Computed values

sapphire (Al2O3), N_O–Si_Al pair, q = -1, S = 1/2, approximately C1 symmetry by r²SCAN on HSE06 geometries (remark: this charge is never the stable one) → net spin magnetization summed over all Al sites 0.04 electrons, net spin magnetization summed over all N sites 0.04 electrons, net spin magnetization summed over all O sites 0.39 electrons, net spin magnetization summed over all Si sites 0.53 electrons
AlN, Si_Al–N_i pair, q = -1, S = 1/2, approximately C1 symmetry by DD-PBE0 on HSE06 geometries (remark: this charge is never the stable one) → net spin magnetization summed over all Al sites 0.30 electrons, net spin magnetization summed over all N sites 0.39 electrons, net spin magnetization summed over all Si sites 0.32 electrons